Simulation summary

r²SCAN run on DyPtBi (F-43m) finished: root-mean-square displacement of Dy along one axis at 0 K = 0.032 angstrom, root-mean-square displacement of Pt along one axis at 0 K = 0.033 angstrom, root-mean-square displacement of Bi along one axis at 0 K = 0.030 angstrom